First-principles data

Compound & Space group & System & Theory & Remark & Result \\
\hline
Ag₂BeSiTe₄ & I4̄ & Fe incorporated on the Si sublattice (Fe_Si), 1/4 substitution & r2SCAN+rVV10 & - & net spin moment of the cell 4 μB; largest spin moment on one atom 3.470 μB \\
Ir2Co & C2/m & (100) surface, 14.0 Å film & SOGGA & doubtful: it includes the strain energy of another functional's geometry & surface energy 3.54 J/m2 \\
Ca$_{2}$Cu$_{2}$AsSb (11-20) surface & No. 187 & 6.4-Å-thick slab & r2SCAN+rVV10 & - & surface energy 1.18 J/m2 \\
ScAuIn & No. 194 & - & DFT (LDA) & - & density of states within about 0.2 eV of the Fermi level 0.506 states/eV per atom \\
Ga$_{3}$Al$_{5}$As$_{8}$ & No. 6 & - & DFT-HSE06 & - & calculated widest gap near the Fermi level 2.112 eV; calculated gap between filled and empty levels 2.112 eV \\
Sc$_{2}$HfZr$_{2}$Co$_{2}$ & No. 1 & - & HSE12 & - & density of states within about 0.4 eV of the Fermi level 0.725 states/eV per atom \\
Ba$_{2}$SrGe$_{6}$ & No. 71 & $\mathrm{Ta_{Sr}}$, 1 out of 4 & DFT-PBEsol & - & density of states within about 0.4 eV of the Fermi level 0.315 states/eV per atom \\
Cs$_{3}$Ag$_{2}$Cl$_{3}$Br$_{2}$ & No. 69 & $\mathrm{I_{Cl}}$ (next to 6 Cs), 1 out of 9 & vdW-DF2 & doubtful: it includes the strain energy of another functional's geometry & substitution energy 0.59 eV \\
Mg$_{5}$Zn$_{4}$Al$_{4}$ & No. 2 & $\mathrm{V_{Mg}}$[0] (4-fold site), 26-atom supercell, elemental reference states & DFT-HSE06 & doubtful: it includes the strain energy of another functional's geometry & formation energy 0.74 eV \\
Pt$_{3}$B$_{2}$ & No. 167 & - & DFT-PBEsol & - & density of states within about 0.2 eV of the Fermi level 0.137 states/eV per atom; shear modulus (Hill average) 90.24 GPa; Young's modulus (Hill average) 243.3 GPa; elastic constant C11 401.5 GPa; elastic constant C12 235.8 GPa; elastic constant C13 227.0 GPa \\
MgAg$_{2}$SiS$_{4}$ (100) surface & No. 121 & 13.7-Å-thick slab & DFT-r2SCAN & - & ionization energy 6.50 eV \\
PdCu3Ag5 & Imm2 & - & optB86b-vdW & doubtful: it includes the strain energy of another functional's geometry & energy of mixing from PdCu8 and PdAg8 in the I4/mmm structure 68.67 meV/atom \\